First-principles data

We ran scalar-relativistic r²SCAN on the isolated neutral Al–Sc diatomic system (zero of energy at infinitely separated atoms, lowest electronic state obtained) (remark: not checked against measurements) and found that its energy relative to the separated atoms at R = 1.6 Å is 6.034 eV, its energy relative to the separated atoms at R = 1.8 Å is 2.631 eV, its energy relative to the separated atoms at R = 2 Å is 0.544 eV, its energy relative to the separated atoms at R = 2.2 Å is -0.685 eV and its energy relative to the separated atoms at R = 2.4 Å is -1.257 eV.
We ran scalar-relativistic MP2 on the isolated neutral Sr–Mo diatomic system (zero of energy at infinitely separated atoms, lowest electronic state obtained) (remark: not checked against measurements; less sure, as one determinant describes the pair poorly) and found that its energy relative to the separated atoms at R = 2 Å is 3.042 eV, its energy relative to the separated atoms at R = 2.2 Å is 2.013 eV and its energy relative to the separated atoms at R = 2.4 Å is 1.342 eV.